Computed values

With r2SCAN, we obtain for an O atom (bonded to 2 Ga and 1 Zn; 2.74 Å from the defect) at an O vacancy holding one H (charge +1; as H on metal; the missing O was bonded to 2 In and 1 Ga; nearest metals Ga at 1.9 Å, In at 2.1 Å, In at 2.5 Å, Ga at 3.3 Å and In at 3.7 Å) in InGaZnO₄ (amorphous, low density, 4.75 g/cm³) (remark: not checked against measurements; a learned potential made the glass; without the cell's charged background, about 0.2 eV higher per unit of positive charge; with the core hole its sign may differ) an initial-state contribution to the O 1s binding energy shift from the average over O atoms in the defect-free film of 0.43 eV and an O 1s BE shift (initial state only, same atom, defective minus pristine) of 0.26 eV.